Ti₃La₂O₉ [P2₁/m] (gap: own, wavelength: 589, thickness: 500) was studied in r2SCAN with independent particles and r2SCANh's gap, at long wavelengths, where its static refractive index in the independent-particle approximation equals 2.29 and its long-wavelength birefringence in the independent-particle approximation equals 0.077.
Within r2SCAN+rVV10, PdPbO₂ [Imma] is found to have a calculated density of 9.61 g/cm^3, an E_coh per atom of 4.28 eV per atom and a DOS at the Fermi level of 0.019 per eV per atom.
Within HSE06 hybrid DFT, PaBi₃Sr₄O₁₂ [P1̄] is found to have a net magnetization of 0.00 μB per atom.
Ca3SnTe4 [P4/mmm] was studied in r2SCAN+rVV10, where its calculated density equals 4.85 g/cm^3, its decomposition energy ΔEd (compound minus competing phases) equals 12 meV atom⁻¹ and its E_coh per atom equals 4.02 eV per atom.
Within r2SCAN meta-GGA, YGe₂Si₆O (0001) [R3̄m] is found to have an E_surf of 1.10 J m-2.
Within r2SCAN meta-GGA, the (102) surface of Li5Ag4Sb3 [I-4m2] is found to have an E_surf of 0.51 J m-2.
MnReB₄ (101) [Pmmn] was studied in r2SCAN meta-GGA, where its WF equals 4.63 eV.
SrRh2Sb2 [P4/nmm] was studied in r2SCAN meta-GGA, where its calculated density equals 8.06 g/cm^3, its decomposition energy ΔEd (compound minus competing phases) equals -25 meV atom⁻¹, its E_coh per atom equals 4.34 eV per atom and its DOS at the Fermi level equals 0.50 per eV per atom.
Within HSE06 hybrid DFT, Ag₂B₄O₇ [I4₁cd] is found to have a net magnetization of 0.00 μB per atom.
Within DFT (PBEsol), Sc2Hg2O [Fd-3m] is found to have a bulk modulus of 89 GPa.
GaSiO3 [P-31m] was studied in Boltzmann equation in the hybrid HSE06, where its lattice thermal conductivity anisotropy ratio κ_max/κ_min at 300 K (BTE, HSE06) equals 1.65, its LTC in the most thermally resistive direction at 300 K from the phonon Boltzmann equation at the HSE06 level equals 30.78 W/m-K, its mode-averaged relative phonon linewidth ⟨Γ/ω⟩ (HSE06 + BTE, 300 K) equals 0.71 % and its directionally averaged HSE06 κL at 300 K equals 44.1 W/m-K.
Within HSE06 hybrid DFT, Bi₂BaO₄ [C2/m] is found to have a computed band gap of 3.72 eV.
Within r2SCAN meta-GGA, Ir₂VTaGe₂ [I4̄2d] is found to have a net magnetization of 0.00 μB per atom.
K2Cu3S2F [R-3m] was studied in r2SCAN+rVV10, where its calculated density equals 3.41 g/cm^3, its decomposition energy ΔEd (compound minus competing phases) equals 128 meV atom⁻¹ and its E_coh per atom equals 3.71 eV per atom.
Within r2SCAN meta-GGA, CoPaGe [F4̄3m] is found to have a bulk modulus of 152 GPa.
ZrAsSe [Immm] was studied in rev-vdW-DF2, where its average volume per atom equals 20.4 Å^3/atom.